Simulation summary

| Crystal | Symmetry | Functional | Result |
|---|---|---|---|
| orthorhombic BiLiSr | Pnma, #62 | HSE06+D3 | calculated smallest valence-to-conduction band separation at the same k-point 0.93 eV; theoretical density 6.32 g/cm³; decomposition energy (negative if stable) -104 meV/atom |
| orthorhombic C₂FePu | Amm2, #38 | GGA-PBEsol | energy to promote an f electron to empty band states (Hubbard-I limit) 1.1 eV |
| GdYAl2O6 | Pmn21 | r²SCAN | mean atomic volume 10.3 Å^3/atom |
| rhombohedral I₂PtTeY₃ | R3m, #160 | r2SCAN+rVV10 | total magnetic moment per atom 0.00 μB per atom |
| C49 hafnium digermanide | - | r²SCAN | theoretical density 10.08 g/cm³; decomposition energy (negative if stable) -20 meV/atom; cohesion energy 5.19 eV/atom; electronic DOS g(EF) 0.27 per eV per atom |
| TlBiCl6 | C2 | vdW-DF3-opt2 | formation enthalpy -0.98 eV/atom |
| monoclinic Hf₄Re₃W₉Y₂ | C2/m, #12 | GGA-PBE | theoretical density 15.35 g/cm³; decomposition energy (negative if stable) 19 meV/atom; cohesion energy 7.54 eV/atom; electronic DOS g(EF) 0.49 per eV per atom |
| Ir4GaAl3 | I4/mmm | r²SCAN | total magnetic moment per atom 0.00 μB per atom |